{"compound": "diffusion of the As interstitial or interstitialcy along the Σ19 (331)[1-10] symmetric tilt grain boundary in diamond-cubic Si", "system": "charge state q = 0", "method": "DD-PBE0", "remark": "not checked against measurements", "segregation energy relative to the same defect in bulk Si (negative = favorable) [eV]": -1.83}